Within r2SCAN+rVV10, a 5-atom Zn cluster on Si(111), with one H on each top Si atom (unreacted with the surface) (remark: this method missed its lab check; the flat form isn't level) is found to have an energy of the heaped or upright form less the flat-lying form of -0.17 eV.
Within r2SCAN with a full core hole, a hydroxyl's O at interstitial H (charge +1) in amorphous In-Ga-Zn oxide (In:Ga:Zn = 1:3:6) (remark: such values missed their lab check; a learned potential made the glass; some sites aren't minima in HSE06; some sites include a lasting rearrangement of the glass) is found to have an average oxygen K-edge X-ray absorption threshold of 15 sites, taken where the cross section reaches 0.25 Mb with 1 eV broadening and calibration against the measured peak of ZnO of 533.56 eV, a lower end of the range of oxygen K-edge onsets across 15 sites (defined at 0.25 Mb, 1 eV spectral broadening, energy axis calibrated with the measured ZnO peak) of 533.11 eV, a maximum O K-edge absorption onset over 15 sites (cross-section threshold 0.25 Mb, 1 eV broadening, calibrated to the measured ZnO peak) of 534.04 eV, a 1σ scatter of the O K-edge XAS onset over 15 sites of 0.35 eV, a mean E_onset at the O K edge (3 sites bonded to 1 Ga + 1 Zn, threshold 0.25 Mb, broadening 1 eV, calibrated to expt. ZnO peak) of 533.66 eV and a mean E_onset at the O K edge (3 sites bonded to 1 In + 2 Zn, threshold 0.25 Mb, broadening 1 eV, calibrated to expt. ZnO peak) of 533.30 eV.
Within DFT (r2SCAN), ordered S-for-As substitution (1 per 8 As sites) in GaAs (F4̄3m, no. 216) (neutral Ga₈As₇S supercell, space group F4̄3m, uniaxial tension along [111], all other stress components relaxed) is found to have a stored elastic energy at 1% elongation of 0.7 meV/atom, a stored elastic energy at 2.5% elongation of 4.4 meV/atom, a stored elastic energy at 5% elongation of 17.0 meV/atom, a stored elastic energy at 7.5% elongation of 37.8 meV/atom, a stored elastic energy at 10% elongation of 65.3 meV/atom and a stored elastic energy at 11.2% elongation of 80.9 meV/atom.
Within HSE06 ΔSCF, a C atom (bonded to 1 F at 1.43 Å and 3 Si at 1.89 to 1.91 Å; bonded to the added F; 0.7 Å into the 4H-SiC from the interface at the C face (000-1) of 4H-SiC) at a C dangling bond (backed by three Si) with added F (charge 0; at the interface at the C face (000-1) of 4H-SiC) in a stack of model 3 of SiO₂ on polar 4H-SiC surfaces (remark: atoms' shifts narrowly missed their lab check; one small model of the interface) is found to have a ΔE_B(C 1s) relative to the same atom in the defect-free system of 1.79 eV.
A substitutional tungsten impurity at the hafnium site (WHf) in HfZrO₄ (Cmmm, no. 65) was studied in hybrid DFT (HSE06), where its d_min(W–O), q = -1 equals 2.11 Å and its Δr(W) from the lattice site, q = -1 equals 0.00 Å.
one Au atom on free-standing monolayer 1H-MoSe2 with two neighbouring empty Se columns (where it lands, in a periodic sheet of 77 atoms) was studied in HSE06+rVV10 on r2SCAN+rVV10 geometries, where its top filled electronic level, measured from the vacuum level on the side where the atom sits equals -5.64 eV and its E_LUMO vs. vacuum level on the side with the atom equals -4.82 eV.
Within DFT (r2SCAN), Au on Ti's site in TiSi2 (Fddd) is found to have a Bader charge on Au of -0.90 e, an Au site moment, m(Au) of 0.0 μB, a relaxation volume of 3.6 Å3, a minimum Au-Si distance of 2.63 Å and a minimum Au-Ti distance of 3.20 Å.
Within r2SCAN+rVV10, wurtzite AlN with Zn on 4.17% of the cation sites and Ta on 2.08% of the cation sites (stress-free, one quasi-random Al45Zn2TaN48 cell, uniform polarization reversal through the layered hexagonal structure) is found to have a mean anion shift relative to the cation sublattice of 1.178 Å and a path-averaged effective charge of an anion of -2.97 e.
gaseous RuBr2(CO)2⁺ (doublet, cation of: dibromodicarbonylruthenium) was studied in ωB97X-D3(BJ) (remark: a ground state's spin is unsure), where its center–ligand internuclear distance R(Ru–Br) equals 2.334 Å, its center–ligand internuclear distance R(Ru–C) equals 1.868 Å, its bromine–ruthenium–bromine angle equals 162 deg, its Br–Ru–C angle equals 96 deg and its carbon–ruthenium–carbon angle equals 87 deg.
Within scalar-relativistic r2SCAN, an isolated pair of neutral O and Cr atoms (lowest electronic state found, classical scattering by the repulsive part of the potential, by centre-of-mass energy) (remark: not checked against measurements) is found to have a cross section for momentum transfer at an energy of 100 eV of 1.96 Å², a cross section for momentum transfer at an energy of 300 eV of 1.17 Å², a cross section for momentum transfer at an energy of 1000 eV of 0.579 Å² and a cross section for momentum transfer at an energy of 3000 eV of 0.242 Å².
Within r2SCAN+rVV10, anatase TiO2 with 1 Pb for Ti and 1 O vacancy in 12 formula units (lowest arrangement found, stress-free, space group P1, the ideal anatase cell's axes a ≤ b) (remark: not checked against measurements; the anatase cell is partly reconstructed; includes local shifts around the defects) is found to have a site-averaged Ti polar displacement δ_a of 0.048 Å, a polar displacement parallel to b averaged over titanium sites of 0.001 Å, an average c-axis polar displacement of titanium atoms of 0.045 Å and an ionic polarisation (point-charge model, formal valences) of 11.9 μC/cm2.
The band of the symmetric N-H stretch of NH2 bonded to Hf and Si (one mode per cell) at the reacting site after the step N-H* + HfCl4 → N-HfCl3* + HCl on α-cristobalite SiO2(101) with 4.9 NH2 per nm² (1.6 nm² cell) was studied in rev-vdW-DF2 (remark: such values missed their lab check in r2SCAN+rVV10; one of several forms of this termination; the product may have lower forms), where its vibrational frequency in the harmonic approximation equals 3256 1/cm.
the aqueous equilibrium [WO(O2)(OH)2(H2O)2] ⇌ [WO2(O2)(OH)]⁻ + 2 H2O + H⁺ (ligand, in any protonation state: peroxide) was studied in ωB97M-V/SMD//B3LYP-D4 with no outer waters and a literature proton hydration energy (remark: this method missed its lab check; the method's mean absolute error on like measurements is 4.1 log units), where its pKa value at 25 °C equals -2.5 and its standard Gibbs free energy of reaction at 25 °C equals -14.3 kJ mol⁻¹.
Within rev-vdW-DF2//r2SCAN+rVV10, the removal of one surface atom as Cu(g) on H-covered Cu(111) at a coverage of 18.2 H atoms/nm², starting from the clean surface (surface area of 0.66 nm² per cell) (remark: not checked against measurements; an upper bound) is found to have an energy required for removal at the least strongly held site found, any ligands being taken from the surface of 4.54 eV.
Within HSE06 ΔSCF on r2SCAN geometries, the boron–fluorine complex (BGa–FN) in wurtzite GaN (charge +2, atom: N with 1 B at 1.52 Å and 3 Ga at 2.03 to 2.04 Å, 1.5 Å from the defect) (remark: such values missed their lab check) is found to have a N 1s core-electron binding energy shift (ΔCEBE) relative to the pristine lattice of 1.27 eV.
The etch step (*Ge)2(*GeH)GeF + HF(g) + H2O(g) → (*Ge)2GeF2 + *GeH2 + H2O(g) (HF breaking the Ge-Ge dimer bond, with H2O as the proton's relay) on Ge(100)-(2×1):H with one H per dimer atom (simulation cell of 1.28 nm²) was studied in rev-vdW-DF2//r2SCAN+rVV10 (remark: r2SCAN+rVV10 missed its lab check on barriers), where its activation barrier relative to the adsorbed reactants equals 1.16 eV, its transition-state energy relative to the separated reactants equals 0.26 eV and its reverse barrier from the adsorbed products equals 1.12 eV.
The etch step (*Br)2(*O)3AlBr → the surface without it + AlBr3(g) (AlBr3 leaving; once the site has reacted with 3 HBr) on α-Al₂O₃ (0001) surface without adsorbates (simulation cell of 1.37 nm²) was studied in r2SCAN+rVV10 (remark: not checked against measurements; the products lie above the transition state; the saddle covers only part of the step), where its kinetic barrier equals 2.41 eV.
thin melt-and-quench WO₃ overlayer on the (110) surface of bcc W (overlayer of 42 atoms/nm², configurational average (n = 2), 114 Å² surface supercell) was studied in PBEsol + spin-orbit coupling + Boltzmann transport (remark: the same calculation in r2SCAN missed its lab check; a learned potential made the layer), where its surface diffuseness 1 − p (0 = fully specular) equals 0.683, its dρ/d(1/t) per surface in the thick-film limit, averaged over transport directions equals 10.76 μΩ cm nm, its one surface's contribution to (ρ − ρ_0)d in a thick film with current along [001] equals 12.96 μΩ cm nm and its one surface's contribution to (ρ − ρ_0)d in a thick film with current along [11̄0] equals 8.55 μΩ cm nm.
Within PBE0-D3(BJ) on r2SCAN+rVV10 geometries, the reaction Hf-O + H2O → Hf-OH + H-O of one molecule with one Hf-O bond in amorphous Hf2Si2O5N2 (at one 2.11 Å bond picked as typical, with the attacked Hf bonded to 4 O and 2 N, and the leaving O to 1 Si and 2 Hf at angles of 97° and 100° to the bond) (remark: barely checked against measurements; a learned potential made the glass; other bonds change too; probably about 0.2 eV too low, to judge by coupled cluster on molecules; the search is unsure in glasses with a metal; the attacked bond doesn't fully break; a higher saddle may lie on the way) is found to have a barrier height ΔE‡ relative to the infinitely separated molecule and glass of 1.21 eV.
An O atom (bonded to 2 In and 1 Ga; 3.57 Å from the defect) at an O vacancy holding two H (charge +2; as one H on metal and a hydroxyl; the missing O was bonded to 2 In and 1 Ga; nearest metals Ga at 1.9 Å, In at 2.0 Å, In at 2.3 Å, Ga at 3.3 Å and Zn at 3.6 Å) in amorphous InGaZnO₄ quenched at 3 K/ps was studied in DFT (r2SCAN) (remark: not checked against measurements; a learned potential made the glass; without the cell's charged background, about 0.2 eV higher per unit of positive charge; with the core hole its sign may differ), where its initial-state ΔBE(O 1s) vs. the O mean in the defect-free film equals 0.17 eV and its initial-state O 1s core-level shift (CLS) from the same atom's binding energy in the pristine structure equals 0.11 eV.
AlI(CH₃CH(CH₂)CH₃)3 adsorbed on the Al termination of γ-TiAl(110) was studied in optB88-vdW//rev-vdW-DF2 (remark: the same calculation in rev-vdW-DF2 missed its lab check), where its E_f (vs. Al(s), CH₄(g), HI(g), H₂(g)) equals 4.73 eV.
Within r2SCAN-D4//ωB97X-D3(BJ), the capture of a free electron by vapor-phase Ni(OAc)₂ with dissociation to Ni(OAc)⁻ + OAc (remark: not checked against measurements; a ground state's spin is unsure) is found to have a thermochemical threshold E_th(0 K) of 3.24 eV.
gold interstitial in amorphous Ta₅₀C₂₅N₂₅ (optimized from starting points in the largest free-volume pockets, avg. over sites) was studied in DFT (r2SCAN) (remark: a learned potential made the glass), where its q_Bader(Au) at the energy minimum equals -0.85 e, its V_Bader(Au) at the energy minimum equals 19.6 Å3, its magnetic moment of Au at rest equals 0.0 μB and its nearest-neighbour distance from Au at its equilibrium position equals 2.35 Å.
Within harmonic transition-state theory on rev-vdW-DF2, the reaction Ru(C2H5)Cp(CO)2* → Ru(CH3CH)Cp(CO)2* + H* on Ru(0001) precovered with 3.8 NH per nm² (in-plane cell area 1.59 nm²) (remark: this method missed its lab check on clean surfaces' barriers; may be too fast, as any rise to the separated fragments isn't counted) is found to have a log10 k_fwd (s⁻¹) at 200 °C of 8.2, a log10 k_fwd (s⁻¹) at 300 °C of 9.1, a log10 k_fwd (s⁻¹) at 400 °C of 9.8 and a log10 of the reactive sticking probability at 300 °C, assuming no blocking by the layer of 0.0.